V2Sr3H2O5 (Immm) | DFT (r2SCAN) | high-frequency edge of the phonon DOS: 1804 cm^-1 | highest longitudinal-optic mode frequency at the Brillouin zone centre: 1603 cm^-1 | mean phonon frequency: 421 cm^-1 | Debye temp. (from avg. phonon frequency): 807 K | largest frequency gap in the phonon band structure: 585 cm^-1 | ZPE: 78.2 meV/atom